| compound | space group | system | method | result |
|---|---|---|---|---|
| Y2SeO6 | I-42m | -3% biaxial strain in the (110) plane | r2SCAN | lattice constant a 4.022 Å; c-axis length 14.49 Å; calculated density 5.005 g/cm3; avg. NN distance rNN 1.902 Å; minimum distance from Y to its nearest neighbors 2.238 Å; distance from yttrium to the furthest atom in its first coordination sphere 2.270 Å |
| monoclinic barium indium oxide BaIn₂O₄ | P2₁/m | - | r2SCAN | lattice constant a 6.389 Å; lattice parameter b 4.358 Å; c-axis length 8.094 Å; calculated density 6.474 g/cm3; avg. NN distance rNN 2.244 Å; β (conventional cell) 101.2 deg |
| monoclinic PdSBr | C2/m | under biaxial strain of +1.5% in the (001) plane | r2SCAN+rVV10 | lattice constant a 13.10 Å; lattice parameter b 3.488 Å; c-axis length 7.158 Å; calculated density 5.206 g/cm3; avg. NN distance rNN 2.299 Å; minimum distance from Br to its nearest neighbors 2.505 Å |
| tetragonal Bi₂Ba₅OSe | P4/mmm | - | r2SCAN | lattice constant a 5.213 Å; c-axis length 12.63 Å; calculated density 5.805 g/cm3; avg. NN distance rNN 3.144 Å |
| InGa4Al2Sb7 | R3m | -3% biaxial strain in the (0001) plane | r2SCAN | lattice constant a 4.260 Å; c-axis length 76.45 Å; calculated density 5.390 g/cm3; avg. NN distance rNN 2.636 Å; minimum distance from In to its nearest neighbors 2.727 Å; distance from indium to the furthest atom in its first coordination sphere 2.816 Å |
| tetragonal barium scandium oxide Ba₂Sc₂O₅ | P4/mmm | at 20 GPa | HSE06 | lattice constant a 4.008 Å; c-axis length 7.678 Å; calculated density 5.986 g/cm3; avg. NN distance rNN 2.137 Å; ⟨dNN⟩ (Sc site, 5-fold coordination) 1.998 Å |
| orthorhombic strontium scandium fluoride SrScF₅ | Immm | - | HSE06 | lattice constant a 4.080 Å; lattice parameter b 6.986 Å; c-axis length 8.698 Å; calculated density 3.049 g/cm3; avg. NN distance rNN 2.063 Å |
| tetragonal Pd₄CuNiIn₆ intermetallic | I4/mmm | - | r2SCAN | lattice constant a 4.594 Å; c-axis length 19.23 Å; calculated density 10.12 g/cm3; avg. NN distance rNN 2.785 Å |